Computed values

Crystal, Symmetry, System, Method, Remark, Result
AlAs8Ga7, F-43m, "P-on-Ga substitution, atomically ordered alloy, substitution at the 4a Wyckoff site, 4 neighbouring As atoms, average site–As distance 2.46 Å", r2SCAN, -, Bader charge of the P atom (defect charge +2) -0.12 e; Bader charge of the P atom (defect charge +1) -0.05 e; Bader charge of the P atom (defect charge 0) 0.01 e
S3SeZn4, P-43m, "P interstitial defect, ordered phase of the alloy", r2SCAN, -, Bader charge of the P atom (defect charge +3) 0.69 e; Bader charge of the P atom (defect charge +2) 0.40 e; Bader charge of the P atom (defect charge 0) 0.10 e; Bader charge of the P atom (defect charge -1) -0.34 e
clean GaSb (110) facet, -, "reaction P (adatom) + Sb (top layer) → P (top layer) + Sb (adatom) (incorporation of an adatom), 1.58 nm² slab cell", r²SCAN+rVV10, -, Bader charge of the P atom (as an adatom) -0.70 e
MgSe8Zn7, F-43m, "P interstitial defect, ordered phase of the alloy", r2SCAN, the guest may have taken a host atom's site, Bader charge of the P atom (defect charge +3) 0.38 e